Calculations on PdPtMn$_{6}$ in Fm$\bar{3}$m with WC yield a calculated electronic band gap of 0.00 eV.
Calculations on PbAg$_{2}$SiO$_{4}$ in I$\bar{4}$ with PBE0 yield a calculated electronic band gap of 3.39 eV.